First-principles data

compound; case; method; remark; lower bound on log₁₀(r_Mo,ox/r_SiO2) for oxidized Mo at 400 °C; lower bound on log₁₀(r_Mo,ox/r_SiO2) for oxidized Mo at 550 °C; log10(rox-Mo/r_SiO2) upper bound (400 °C); log10(rox-Mo/r_SiO2) upper bound (550 °C)
MoO3 (amorphous, OH: 4.1 nm⁻², Mo native oxide model) vs SiO2 (amorphous, OH: 4.1 nm⁻²); "initial uptake of MoCl5 after the inhibitor 3-hexyne (100 Pa; a layer with a one-molecule gap in each cell wherever it stays), p_precursor = 10 Pa"; transition-state theory on optB88-vdW//r2SCAN+rVV10 (no better than guessing on published processes); "r2SCAN+rVV10 missed its lab check on sticking probabilities; first steps on ideal surfaces, not a film's selectivity; one patch of a glass that a learned potential made; the limits are for a further step that takes 1 s or no time; the slab has a lower form; this approach missed its lab check on selectivity; uptake on SiO2 may be too low; uptake on oxidised Mo is rough"; -1.6; -1.4; 0.4; 0.7